Calculated properties

- monoclinic lithium magnesium zirconium selenide Li$_{2}$MgZrSe$_{4}$ (P2/m): DFT (PBEsol) a-axis length 6.621 angstrom, lattice parameter b 3.827 angstrom, c lattice constant 6.679 angstrom, calculated density 4.623 g/cm3, average nearest-neighbor distance 2.687 angstrom, β (conventional cell) 109.1 deg
- orthorhombic intermetallic Ca$_{2}$TaIr$_{4}$Ga$_{3}$ (C222), point defect Hg$_\text{Ga}$ (4-fold site), 1 out of 9: r2SCAN meta-GGA energy of substitution 2.13 eV